Simulation summary

FrAsS3 (Immm)
functional: r2SCAN+rVV10
conduction-band effective mass: 1.30 m_0

As2MnO7Zn (No. 14)
functional: r2SCAN+U shifted to the HSE06 gap
direct absorption onset at α = 1 μm⁻¹: 4.35 eV
calculated absorption onset relative to the band gap: 1.25 eV
direct absorption onset at α = 10 μm⁻¹: 5.73 eV
direct-transition absorption coefficient α(589 nm): 0.00 per μm
theoretical maximum power conversion efficiency of a 0.5 μm thick solar cell from direct absorption: 0.5 %

MoPt8V2 (No. 12)
functional: r2SCAN
resistivity × MFP, worst axis: 39.6 ×10⁻¹⁶ Ω m²

Br3Gd2H2I (No. 156)
functional: r2SCAN+rVV10
Gd 5d electron count per atom (filled states): 1.9
Gd 4f electron count per atom (filled states): 7.1
occupied Gd 4f band centre relative to the VBM: -4.09 eV
H 1s electron count per atom (filled states): 1.2
occupied H 1s band centre relative to the VBM: -2.40 eV
I 5p electron count per atom (filled states): 5.2

YAg3Ti4O12 (Im-3)
functional: r2SCAN
EFG Vzz (Ag): 3.88 ×10²¹ V/m²
silver electric field gradient (EFG) asymmetry parameter: 0.75
EFG Vzz (Y): 0.00 ×10²¹ V/m²
EFG Vzz (Ti): -2.46 ×10²¹ V/m²
titanium electric field gradient (EFG) asymmetry parameter: 0.00
magnitude of the Ti quadrupole coupling constant: 14.7 MHz

ClCu-IV
functional: r2SCAN
mean Bader charge on copper atoms: 0.63 e
mean Bader charge on chlorine atoms: -0.63 e

Sc2Te4Ti (No. 12)
functional: r2SCAN+rVV10 shifted to the HSE06 gap
calculated absorption onset relative to the band gap: 0.19 eV
direct absorption onset at α = 10 μm⁻¹: 1.23 eV
direct-transition absorption coefficient α(589 nm): 27 per μm
theoretical maximum power conversion efficiency of a 0.5 μm thick solar cell from direct absorption: 24.0 %

Cl18K2Zr7 (No. 2)
functional: r2SCAN+rVV10
density-of-states mass of conduction electrons: 4.5 m_0
effective conduction band density of states (300 K): 2.4e+20 per cm³
CB1–CB2 separation within the CBM spin channel: 0.07 eV
effective hole mass for density of states calculations: 17 m_0
effective density of states at the valence band edge at 300 K: 1.8e+21 per cm³
splitting between the top valence band and the next same-spin band: 0.00 eV